According to r2SCAN+rVV10//rev-vdW-DF2, the reaction SiH2Cl2* → SiHCl2* + H* on Ru(0001) (remark: the same calculation in rev-vdW-DF2 missed its lab check; it probably has a faster way to split; no saddle, as the path falls straight to the products; a reactant or product has no intact minimum) has a maximum energy along the proposed reaction path, relative to the gas-phase reactant of -0.65 eV.
At the optB88-vdW//rev-vdW-DF2 level, CO2* decomposition into CO* and O* on molybdenum (110) precovered with 7.1 CO nm⁻² (1.12 nm² cell) (remark: the same calculation in rev-vdW-DF2 missed its lab check on clean surfaces' barriers; any barrier to entering the layer is left out; no saddle, as the path falls straight to the products) shows a maximum energy along the proposed reaction path, relative to the gas-phase reactant of -1.00 eV.
At the r2SCAN+rVV10//rev-vdW-DF2 level, Cl–H bond scission of HCl* to Cl* + H* over Rh(211) (remark: the same calculation in rev-vdW-DF2 missed its lab check; no saddle, as the path falls straight to the products; the slab's lower magnetic state isn't used; a reactant or product has no intact minimum) shows a maximum energy along the proposed reaction path, relative to the gas-phase reactant of -0.58 eV.
According to r2SCAN+rVV10//rev-vdW-DF2, the reaction Al(CH3CH(CH2)CH3)3* → Al(CH3CH(CH2)CH3)2* + CH3CH(CH2)CH3* on Al/Ni-terminated NiAl(110) precovered with 21.9 Ni per nm² (1.64 nm² cell) (remark: the same calculation in rev-vdW-DF2 missed its lab check on clean surfaces' barriers; may include the slab's own magnetism; the program warned about an electronic state; no saddle, as the path falls straight to the products; a reactant or product has no intact minimum) has a maximum energy along the proposed reaction path, relative to the gas-phase reactant of -2.97 eV.
According to rev-vdW-DF2, the reaction Cu(dmap)2* → Cu(dmap)* + dmap* on Al-terminated θ-CuAl2(001) precovered with 1.6 dmap per nm² (1.83 nm² cell, dmap: 1-dimethylamino-2-propoxide) (remark: this method missed its lab check on clean surfaces' barriers; the surface itself rearranges; the layer rearranges into a higher form than its reference, and a lower one may exist; the barrier may be far too high, as the top wasn't joined to the reactant; no saddle, as the path falls straight to the products) has a maximum energy along the proposed reaction path, relative to the gas-phase reactant of -2.68 eV.
At the rev-vdW-DF2 level, Al(C2H5)2Br* → Al(C2H5)Br* + C2H5* on Al-terminated Al3Ti(110) (remark: this method missed its lab check; no saddle, as the path falls straight to the products; a reactant or product has no intact minimum) shows a maximum energy along the proposed reaction path, relative to the gas-phase reactant of -1.44 eV.
At the rev-vdW-DF2 level, I2(a) → 2 I(a) on PtSi(011) (Si termination, b < a < c) (remark: this method missed its lab check; no saddle, as the path falls straight to the products; a reactant or product has no intact minimum) shows a maximum energy along the proposed reaction path, relative to the gas-phase reactant of -2.48 eV.
At the optB88-vdW//rev-vdW-DF2 level, the dissociation of adsorbed HBr into adsorbed Br and H on N/Ti-terminated TiN(100) (remark: the same calculation in rev-vdW-DF2 missed its lab check; no saddle was found on the path; a reactant or product has no intact minimum) shows a maximum energy along the proposed reaction path, relative to the gas-phase reactant of -0.35 eV.
According to rev-vdW-DF2, SiBr3Cl* dissociation to SiBr2Cl* and Br* on C54-phase TiSi2(131) with mixed Si/Ti termination (indexed with a < b < c) (remark: this method missed its lab check; it probably has a faster way to split; no saddle, as the path falls straight to the products; a reactant or product has no intact minimum) has a maximum energy along the proposed reaction path, relative to the gas-phase reactant of -1.15 eV.
According to r2SCAN+rVV10//rev-vdW-DF2, the reaction SiH2(CH3)2* → SiH(CH3)2* + H* on Ir(111) (remark: the same calculation in rev-vdW-DF2 missed its lab check; it probably has a faster way to split; no saddle, as the path falls straight to the products; a reactant or product has no intact minimum) has a maximum energy along the proposed reaction path, relative to the gas-phase reactant of -0.44 eV.
According to r2SCAN+rVV10//rev-vdW-DF2, dissociation of adsorbed H2O2 into 2 adsorbed OH on W(110) (remark: the same calculation in rev-vdW-DF2 missed its lab check; no saddle, as the path falls straight to the products; a reactant or product has no intact minimum) has a maximum energy along the proposed reaction path, relative to the gas-phase reactant of -2.69 eV.
According to RPBE//rev-vdW-DF2, the reaction HI* → H* + I* on Hf/N-terminated HfN(100) (remark: probably too high; no saddle, as the path falls straight to the products; a reactant or product has no intact minimum) has a maximum energy along the proposed reaction path, relative to the gas-phase reactant of -0.13 eV.